{"formula": "Fe3TlTe3", "sg": "P63/m", "xc": "PET-OMat-S (machine-learned potential)", "formation energy from the elements [eV atom⁻¹]": -0.1}